{"compound": "MoWO₄", "space_group": "Cmmm", "method": "WC", "average DOS within approximately ±0.2 eV of the Fermi level [states/eV per atom]": 0.289}